At the PBEsol+DMFT level, α-nickel(II) sulfide (space group P6₃/mmc, hexagonal) shows a highest long-lived on-site d-electron moment in the paramagnetic (PM) phase of 0.183 μB, a largest equal-time local magnetic moment of any d shell of 1.086 μB and a mass enhancement factor of 1.466.
At the PBEsol+DMFT level, L12 Ni3Fe (space group Pm-3m) (-3% uniaxial strain along [110], other dimensions held) shows a highest long-lived on-site d-electron moment in the paramagnetic (PM) phase of 2.499 μB and a largest equal-time local magnetic moment of any d shell of 2.727 μB.
According to PBEsol+DMFT, alpha-titanium has a highest long-lived on-site d-electron moment in the paramagnetic (PM) phase of 0.140 μB, a largest equal-time local magnetic moment of any d shell of 1.678 μB and a mass enhancement factor of 1.206.
At the PBEsol+DMFT level, CaRhAl₅ (space group P4/mmm, tetragonal) shows a highest long-lived on-site d-electron moment in the paramagnetic (PM) phase of 0.000 μB, a largest equal-time local magnetic moment of any d shell of 1.095 μB and a mass enhancement factor of 1.010.
At the PBEsol+DMFT level, TiFePt₂ (space group Fmmm, orthorhombic) shows a highest long-lived on-site d-electron moment in the paramagnetic (PM) phase of 2.362 μB and a largest equal-time local magnetic moment of any d shell of 2.639 μB.
According to PBEsol+DMFT, KCu₄P₃ (space group R-3m, rhombohedral) has a highest long-lived on-site d-electron moment in the paramagnetic (PM) phase of 0.010 μB, a largest equal-time local magnetic moment of any d shell of 0.437 μB and a mass enhancement factor of 1.003.
At the PBEsol+DMFT level, AgNiP (space group P4/nmm, tetragonal) (at the lattice parameters of MgNiP) shows a highest long-lived on-site d-electron moment in the paramagnetic (PM) phase of 0.082 μB, a largest equal-time local magnetic moment of any d shell of 0.998 μB and a mass enhancement factor of 1.169.
At the PBEsol+DMFT level, kotulskite (palladium monotelluride) (space group P6₃/mmc, hexagonal) ((0001) biaxial strain, ε = +0.5%) shows a highest long-lived on-site d-electron moment in the paramagnetic (PM) phase of 0.032 μB, a largest equal-time local magnetic moment of any d shell of 0.747 μB and a mass enhancement factor of 1.032.
According to PBEsol+DMFT, MgNb2Si2 (space group P4/mbm) has a highest long-lived on-site d-electron moment in the paramagnetic (PM) phase of 0.149 μB, a largest equal-time local magnetic moment of any d shell of 1.744 μB and a mass enhancement factor of 1.136.
At the PBEsol+DMFT level, ZnNi2Si2 (space group I4/mmm) shows a highest long-lived on-site d-electron moment in the paramagnetic (PM) phase of 0.028 μB, a largest equal-time local magnetic moment of any d shell of 0.958 μB and a mass enhancement factor of 1.121.
At the PBEsol+DMFT level, MnZn2CoSe4 (space group P-42m) (+1.5% uniaxial strain along [001]) shows a highest long-lived on-site d-electron moment in the paramagnetic (PM) phase of 4.688 μB and a largest equal-time local magnetic moment of any d shell of 4.720 μB.
At the PBEsol+DMFT level, inverse Heusler Mn₂RuSn (space group F-43m, cubic) shows a highest long-lived on-site d-electron moment in the paramagnetic (PM) phase of 3.649 μB and a largest equal-time local magnetic moment of any d shell of 3.792 μB.